First-principles data

Formula & System & Theory & Remark & Result \\
\hline
SiH(NMe2)3 adsorbed on α-cristobalite SiO2(101) with 4.9 single silanols per nm² & coverage 0.61 per nm², intact & HSE06-D3//r2SCAN+rVV10 & the same calculation in r2SCAN+rVV10 missed its lab check & adsorption energy (negative if bound) -0.99 eV \\
SiMe3(OH) adsorbed on Si(100)-(2×1), with one OH and one H on each dimer, and every OH on the same side of the row & coverage 0.85 per nm², intact & RPBE-D3//r2SCAN+rVV10 & not checked against measurements & adsorption energy (negative if bound) -0.75 eV \\
cyclo-CH2CH2CH2CHCH adsorbed on Ru(0001) & - & rev-vdW-DF2 & this method missed its lab check & adsorption energy (negative if bound) -1.54 eV; formation energy (against CH4(g) and H2(g)) 3.27 eV \\
adsorption system of TaF5 on hydroxylated Al2O3(0001) (α phase), 15.3 bridging OH nm^-2 & coverage 0.73 per nm², intact & HSE06-D3//r2SCAN+rVV10 & not checked against measurements; counts from the monomer, though the vapour can be largely dimers; a bond of the surface opens & adsorption energy (negative if bound) -2.03 eV \\
SiCl4 adsorbed on a β-Si3N4(0001) surface terminated with 6.0 OH nm⁻² and 6.0 NH nm⁻² & coverage 0.67 per nm², intact & r2SCAN+rVV10 & not checked against measurements; the surface is metastable, as it has a lower form & adsorption energy (negative if bound) -0.41 eV \\
EtOH adsorbed on hydroxylated monoclinic HfO2(-111), with 2.3 terminal OH and 2.3 bridging OH per nm² & coverage 0.76 per nm², intact & HSE06-D3//r2SCAN+rVV10 & not checked against measurements & adsorption energy (negative if bound) -1.44 eV \\
adsorbed AlH2(N(CH3)2) on Mo(110) & - & optB88-vdW//rev-vdW-DF2 & the same calculation in rev-vdW-DF2 missed its lab check & adsorption energy (negative if bound) -3.07 eV; formation energy (against Al(s), CH4(g), NH3(g) and H2(g)) -0.92 eV \\
EtOH adsorbed on bare TiN(111), ending in Ti & coverage 1.08 per nm², intact & rev-vdW-DF2 & the same calculation in r2SCAN+rVV10 missed its lab check; at best metastable, as a reacted form is lower in r2SCAN+rVV10 & adsorption energy (negative if bound) -1.14 eV \\